Computed values

PBEsol run on Ba2PtSe (R-3m) (remark: doubtful) finished: conduction-band effective mass = 0.30 mₑ
PET-OMat-S (machine-learned potential) run on Ta2Se3 (P21/m), -2% biaxial strain in the (010) plane finished: total energy per atom referenced to zero strain = 7.878 meV atom⁻¹, mean in-plane normal stress in the tension-positive convention = -3.248 GPa
MN12-SX run on Ga₄InP₃As₂ (R3m, no. 160), +1.5% uniaxial strain along [11-20] finished: theoretical band gap E_g = 1.3 eV
PBEsol run on BaSiTe3 (P-1) (remark: without LO-TO splitting) finished: top zone-centre optical mode = 375 cm^-1
PBEsol run on La-Ru compound LaRu (P6₃/mmc, no. 194) finished: bulk resistivity at room temperature = 16 μΩ·cm
r2SCAN+D3(BJ)-ATM run on CCl2F2 (Fdd2), at 6 GPa finished: theoretical smallest direct gap = 5.888 eV
Stillinger-Weber (force field) run on wurtzite CdSe (P63mc), +1.6% biaxial strain in the (11-20) plane, other dimensions held finished: total energy per atom referenced to zero strain = 5.554 meV atom⁻¹, mean in-plane normal stress in the tension-positive convention = 1.968 GPa
r²SCAN run on Ca₂STe (R3m, no. 160) finished: formation energy = -1.8 eV/atom
PBEsol run on Ir-Pt-Al compound Ir₃PtAl₄ (Pmmm, no. 47) finished: mean atomic volume = 14 Å³ per atom
PBEsol run on In-Ag-Sn compound InAg₄Sn (C2/m, no. 12), on the lattice of AuAg4Sn finished: DOS within ~0.2 eV of E_F = 0.288 states/eV per atom
HSE06 run on tungsten vanadium boride W₂VB₄ (Immm, no. 71) finished: mean atomic volume = 9 Å³ per atom
PBEsol run on Ag₂AsS₃ (Imm2, no. 44), -3% biaxial strain in the (100) plane finished: unit-cell edge length a = 4.485 Å, lattice parameter b = 11.09 Å, c = 4.979 Å, density = 5.187 g/cm^3, mean nearest-neighbour distance = 2.329 Å, shortest As–neighbor distance in the first coordination shell = 2.220 Å